Simulation summary

DFT (r2SCAN) predicts that SrPt2Si in R-3m has a ΔE_f of -0.90 eV per atom.
DFT (r2SCAN) predicts that the (110) ScAlZr12N16 surface in No. 123 has a surface energy per unit area of 1.47 J m⁻².